We ran r²SCAN on a Zn atom (bonded to 4 O; 3.58 Å from the defect) at an O vacancy holding one H (charge +1; as H on metal; the missing O was bonded to 1 Ga and 2 Zn; nearest metals Ga at 1.9 Å, Zn at 2.1 Å, Zn at 2.2 Å, Zn at 3.0 Å and Ga at 3.0 Å) in amorphous InGaZnO4 of low density (5.24 g/cm³) (remark: not checked against measurements; a learned potential made the glass; includes a lasting rearrangement of the glass; without the cell's charged background, about 0.2 eV higher per unit of positive charge; with the core hole its sign may differ) and found that its initial-state Zn 1s core-level binding energy shift relative to the Zn average in the defect-free film is -0.08 eV and its defect-induced initial-state shift in the Zn 1s binding energy of the same atom is 0.07 eV. We ran r²SCAN on a complex of magnesium incorporated on the silicon sublattice and hydrogen at an interstitial site in quartz (SiO2) (P3221) (total magnetization (μB): 1 for q = -2, 0 for q = -3) (remark: one charge is never the lowest (negative U); the pair isn't bound at some charges; an unsure charge correction) and found that its mass-weighted atomic displacement between the relaxed -2 and -3 charge states is 7.29 amu^½ Å and its max. atomic displacement, -2/-3 is 1.45 angstrom.